Calculated properties

Rh3Pd (P4/mmm, no. 123), Ru(Rh) defect (next to 12 Rh), 1 in 24 by PET-OMat-S (machine-learned potential) -> substitution energy -0.1 eV
(110) Ba2CdAsBi surface (Cmc21, no. 36), 13.7 Å film by hybrid DFT (HSE06) -> surface energy 0.6 J/m2
L12 TiPt3 (Pm-3m, no. 221), Sn(Ti) defect, 12.5% Sn by optB88-vdW -> density of states within about 0.4 eV of the Fermi level 0.715 states/eV per atom
BaAg2SiS2Te2 (C2, no. 5) by hybrid DFT (HSE06) -> energy of formation -0.8 eV/atom
(100) SrRuNiSi2 surface (I-4m2, no. 119), 6.0 Å film by DFT-PBEsol -> calculated band gap 0.0 eV
Rb2CdSnTe4 (I-42m) by DFT-PBEsol (remark: without LO-TO splitting) -> top optical phonon 187 cm-1
Ag5CuAu (P2/m, no. 10) by SCAN+rVV10 -> density of states within about 0.4 eV of the Fermi level 0.252 states/eV per atom
(100) BaAg2GaGe surface (P4/nmm, no. 129), 4.5 Å film by DFT (LDA) (remark: doubtful) -> density of states within about 0.2 eV of the Fermi level 0.448 states/eV per atom
Pt2AgZn2 (P4/mbm), (100) surface, 11.0 Å film by SCAN+rVV10 (remark: doubtful: the k-mesh, or the interpolation on it, may be too coarse) -> work function 4.8 eV
(11-20) CaMg5P4 surface (P-3m1, no. 164), 6.3 Å film by HSE12s -> ionization energy 4.9 eV
(100) Zr2VN2 surface (C2/m, no. 12), 9.0 Å film by DFT-PBEsol -> surface energy 2.9 J/m2
CuAs7PS7Br (P21/c, no. 14) by rVV10 -> energy of formation -0.3 eV/atom
(001) orthorhombic perovskite ScVO3 surface, 7.5 Å film by DFT-PBEsol -> surface energy 1.6 J/m2
CdAl2SnO6 (R3, no. 146) by DD-r2SCANH -> calculated widest gap near the Fermi level 5.191 eV, calculated gap between filled and empty levels 5.191 eV
(010) InGa3N3As surface (Cm, no. 8), 7.0 Å film by hybrid DFT (HSE06) (remark: doubtful: it includes the strain energy of another functional's geometry) -> surface energy 0.4 J/m2
(010) MgHgZnTe3 surface (Cm, no. 8), 6.7 Å film by DFT (r2SCAN) -> ionization energy 5.5 eV